DFT results

Formula; Symmetry; Method; Remark; Effective mass of electrons [m0]
NaPt2S3; No. 166; TASK; -; 0.52
TlSeS; No. 14; DFT (r2SCAN); -; 0.69
ordered Mg0.25Cd0.25Hg0.5S; No. 121; TASK; -; 0.21
InSeS; No. 14; DFT (PBEsol); -; 0.42
RbHgBiBr5Cl; P1; DFT (r2SCAN); -; 0.87
Ga4SnSb2Te; No. 121; TASK; -; 0.04
ordered ZnGe0.5Si0.5Sb2; No. 82; DFT (r2SCAN); -; 0.14
Ba3SiS5; No. 140; DFT (r2SCAN); -; 1.27
Sr2ScO3Cl; No. 129; DFT (r2SCAN); -; 0.52
SrAg2Se2; No. 164; WC; -; 0.07
Hf2TiS3Se3; No. 156; rVV10; doubtful: the gap is so narrow that the bands may be inverted; 0.99
ordered Sc0.25In0.25Al0.5N; No. 10; AK13; doubtful; 0.71
Al2CS; No. 115; mBEEF; -; 0.28
RbLi2O3; No. 44; vdW-DF2; doubtful; 1.17
ZnIn2S2Te2; No. 1; DFT (PBEsol); -; 0.12
MgHgSi2P4; I-4; DFT (PBEsol); -; 0.27
K2SrSnTe4; No. 121; DFT (r2SCAN); -; 0.40
In3Ga3SeS2Te3; No. 1; r²SCAN+D3(BJ); -; 0.24
Rb2Li2SiO4; No. 12; optB88-vdW; -; 0.37
NaBaSeF; P4/nmm; r²SCAN+D3(BJ)-ATM; -; 0.36
CaPb4S5; No. 71; DFT (PBEsol); -; 0.25
Na3TaSe4; No. 121; r²SCAN+D3(BJ)-ATM; -; 1.07
CdGa2SiAs4; No. 121; DFT (r2SCAN); -; 0.06
ordered TlCd0.5Zn0.5F3; No. 123; DFT-LDA; -; 0.48